## ordered Hf<sub>0.5</sub>Zr<sub>0.5</sub>O<sub>2</sub> (space group Pc), Mg<sub>Hf</sub>–C<sub>O</sub> center, polar orthorhombic phase, Hf and Zr in alternate (001) planes, charge +1, spin 1/2, on the O site with 2 Hf and 1 Zr at a mean 2.11 Å, about C1 symmetry, nucleus: Mg with 6 O at 1.95 to 2.31 Å and 1 C at 2.23 Å, part of the defect, 2.23 Å from the atom with the most spin
HSE06 results
remark: this charge is never the stable one; the isotropic part lacks core polarization
²⁵Mg Fermi contact term a<sub>iso</sub>: 1.12 MHz
anisotropic ²⁵Mg hyperfine coupling constant b (A∥ = a + 2b): -0.63 MHz

## w-AlN, Mg<sub>Al</sub>–Mg<sub>Al</sub> center, charge -1, spin 1/2, about Cs symmetry, nucleus: Mg with 4 N at 2.00 to 2.07 Å, part of the defect, 2.07 Å from the atom with the most spin
r2SCAN on HSE06 geometries results
remark: the isotropic part lacks core polarization
²⁵Mg Fermi contact term a<sub>iso</sub>: 4.45 MHz
anisotropic ²⁵Mg hyperfine coupling constant b (A∥ = a + 2b): -1.08 MHz